Q: What does PET-OMat-S (machine-learned potential) give for the v(Pd) (q = 0) defect (next to 8 Mg and 2 Pd) in SrMg9Pd3 (P-1) (pure-element reservoirs, 26-atom supercell)?
A: The formation enthalpy is 2.35 eV.

Q: What does DFT-PBEsol give for the TiTaAl4(010) surface (Cmcm) (12.2 Å thick film)?
A: The calculated bandgap energy is 0.00 eV.

Q: What does SevenNet-0 (machine-learned potential) give for InAl6N7 (Imm2)?
A: The G_Hill is 94.78 GPa, the modulus of elasticity (Hill average) is 243.9 GPa, the νH is 0.286 and the Vickers hardness HV from an empirical formula is 14.31 GPa.

Q: What does hybrid DFT (HSE06) give for In3Al2N2P3 (Imm2)?
A: The calculated min. direct gap is 1.026 eV.

Task: estimate the DFT-PBEsol result for the BaMg3(110) surface (Fm-3m) (22.0 Å thick film).
Answer: work function Φ 2.68 eV

Q: What does r2SCAN+rVV10 give for TlNiGaF6 (P312)?
A: The maximum atom-resolved spin moment is 1.754 Bohr magnetons.

Q: What does N12 give for the Nb(Sc) defect in Sc4RuIr3 (I4/mmm) (1-in-16 replacement) (remark: doubtful: it includes the strain energy of another functional's geometry)?
A: The energy of substitution is 0.64 eV.

Q: What does SOGGA give for the (010) surface of Mg2GaGe (P21/m) (4.0 Å film)?
A: The work function Φ is 3.94 eV.

Q: What does DFT-PBEsol give for Ca2Pt3AlSi4 (C222)?
A: The lattice parameter along the a axis is 5.767 Å, the b-axis length is 5.790 Å and the lattice parameter c is 10.34 Å.

Task: estimate the hybrid DFT (HSE06) result for SrTeO4 (P2/c).
Answer: minimum distance between any two atoms 1.833 Å

Q: What does mBEEF give for PtPd3 (P-6m2)?
A: The average DOS within approximately ±0.4 eV of the Fermi level is 1.649 states/eV per atom.

Q: What does vdW-DF3-opt1 give for the Sr3Mg2Al4(010) surface (C2/m) (4.8 Å thick film) (remark: doubtful: it includes the strain energy of another functional's geometry)?
A: The E_surf is 0.67 J m-2.

Q: What does r2SCAN+rVV10 give for the Cd4S3Te(010) surface (Cm) (10.6 Å thick film)?
A: The calculated min. direct gap is 1.900 eV.

Task: estimate the AM05 result for the PdCrO4(100) surface (Cmmm) (9.4 Å thick film) (remark: doubtful: it includes the strain energy of another functional's geometry).
Answer: E_surf 0.96 J m-2

Q: What does DFT-PBEsol give for Al substituting for Mn in BaMn2PAs (I4mm) (1 in 10) (remark: doubtful: the cells may be in different spin or electronic states, so their differences needn't come from the stated change)?
A: The average DOS within approximately ±0.4 eV of the Fermi level is 0.721 states/eV per atom.

Q: What does PET-OMAD-S (machine-learned potential) give for SnGePb5Si (P222)?
A: The G_Hill is 12.75 GPa, the modulus of elasticity (Hill average) is 34.28 GPa, the largest normal-mode wavenumber at the simulation cell's Brillouin-zone center is 262.0 cm-1, the νH is 0.344, the longitudinal wave speed cL in a polycrystal is 2.686 km/s and the shear sound speed (polycrystalline) is 1.310 km/s.